Calculated properties

When B$_{2}$Fe$_{2}$Lu (I4/mmm) is calculated with r2SCAN, the ΔH$_{f}$ is -0.42 eV per atom.

When Cl$_{6}$HgSi$_{2}$ (R$\bar{3}$) is calculated with r²SCAN+D4, the cell volume per atom is 27.2 A^3/atom.

When MnFeO3(OH) (Pc) is calculated with r²SCAN+U, the highest magnetic moment on any atom is 3.92 Bohr magnetons, the spontaneous magnetization is 0.00 T and the magnetic energy difference ΔE = E$_{other}$ − E$_{FM}$ (lowest-energy other order) is -59.7 meV per magnetic atom.

We ran r2SCAN on CMg$_{2}$Re$_{2}$Si$_{2}$ (I4/mmm) and found that its density is 7.43 g/cm³, its E$_{coh}$ is 5.03 eV per atom and its DOS(E$_{F}$) is 0.45 per eV per atom.